Formula	Space group	Case	Functional	Closest iridium–oxygen distance, charge state +1 [angstrom]	Displacement of Ir from the lattice site in charge state +1 [angstrom]	Closest iridium–oxygen distance, charge state 0 [angstrom]	Displacement of Ir from the lattice site in charge state 0 [angstrom]	Closest iridium–oxygen distance, charge state -1 [angstrom]	Displacement of Ir from the lattice site in charge state -1 [angstrom]
YAG (Y3Al5O12)	Ia-3d	Ir on Y's site	DD-RSH-CAM	1.99	0.53	2.12	0.08	2.03	0.97